First-principles data

When the gas-phase dissociative electron attachment e⁻ + MoCpBr2 → MoCpBr⁻ + Br is calculated with r²SCAN-D4//ωB97X-D3(BJ) (remark: not checked against measurements), the reaction threshold energy from thermochemistry at 0 K is 2.71 eV.

When the gas-phase ion-pair dissociation e⁻ + GeHCl2 → GeCl2⁺ + H⁻ + e⁻ is calculated with CCSD(T)//ωB97X-D3(BJ) (remark: not checked against measurements), the reaction threshold energy from thermochemistry at 0 K is 10.73 eV.

When the gas-phase ion-pair formation e⁻ + MeCHO → CH2CHO⁺ (rearranged) + H⁻ + e⁻ (parent molecule: acetaldehyde) is calculated with B2GP-PLYP-D3(BJ)//ωB97X-D3(BJ) (remark: not checked against measurements), the reaction threshold energy from thermochemistry at 0 K is 12.58 eV.

We ran CCSD(T)//ωB97X-D3(BJ) on the gas-phase dissociative electron attachment e⁻ + TaMeCl → TaCl⁻ + CH3 (remark: not checked against measurements; includes a large, rough spin-orbit shift; a ground state's spin is unsure) and found that its reaction threshold energy from thermochemistry at 0 K is 1.73 eV.

We ran ωB97M-V//ωB97X-D3(BJ) on the gas-phase electron-impact dissociative ionization e + GeHFCl → GeHF⁺ + Cl + 2e (remark: not checked against measurements) and found that its reaction threshold energy from thermochemistry at 0 K is 12.25 eV.

We ran ωB97M-V//ωB97X-D3(BJ) on the gas-phase dissociative ionization e⁻ + Pt(MeCp)Me → PtMe⁺ + MeCp + 2 e⁻ (remark: not checked against measurements; a ground state's spin is unsure; spin-contaminated; lacks the spin-orbit correction) and found that its reaction threshold energy from thermochemistry at 0 K is 11.18 eV.

We ran PBE0-D3(BJ)//ωB97X-D3(BJ) on dissociative electron capture by gaseous RuH2F2 to give RuH2F + F⁻ (remark: not checked against measurements; a species has a lower, rearranged form) and found that its reaction threshold energy from thermochemistry at 0 K is 1.59 eV.

We ran PBE0-D3(BJ)//ωB97X-D3(BJ) on the gas-phase dissociative ionization e⁻ + MoO2(Me-amd) → MoO2⁺ + Me-amd + 2 e⁻ (Me-amd: N,N'-dimethylacetamidinato) (remark: not checked against measurements) and found that its reaction threshold energy from thermochemistry at 0 K is 13.71 eV.

When the gas-phase ion-pair dissociation e⁻ + HfClBr → HfCl⁺ + Br⁻ + e⁻ is calculated with B2GP-PLYP-D3(BJ)//ωB97X-D3(BJ) (remark: not checked against measurements), the reaction threshold energy from thermochemistry at 0 K is 8.34 eV.

We ran r²SCAN-D4//ωB97X-D3(BJ) on the gas-phase ion-pair dissociation e⁻ + IrOCl → IrO⁺ + Cl⁻ + e⁻ (remark: not checked against measurements) and found that its reaction threshold energy from thermochemistry at 0 K is 9.89 eV.

We ran B2GP-PLYP-D3(BJ)//ωB97X-D3(BJ) on the gas-phase dissociative ionization e⁻ + InCl2(NH3) → InCl2 + NH3⁺ + 2 e⁻ (remark: not checked against measurements) and found that its reaction threshold energy from thermochemistry at 0 K is 10.92 eV.

When the gas-phase ion-pair formation e⁻ + RhMeCl → RhCl⁻ + CH3⁺ + e⁻ is calculated with CCSD(T)//ωB97X-D3(BJ) (remark: not checked against measurements), the reaction threshold energy from thermochemistry at 0 K is 10.44 eV.